Computed values

Formula & Space group & Theory & Total magnetic moment per atom [Bohr magnetons per atom] \\
\hline
Hf₃CN & Fddd & DFT-r2SCAN & 0.00 \\
SrGe₂O₅ & P1̄ & DFT-r2SCAN & 0.00 \\
HgMo₃Te₂Se₄ & P6̄m2 & r²SCAN+rVV10 & 0.00 \\
AuInSnTe₄ & I4̄ & DFT-r2SCAN & 0.00 \\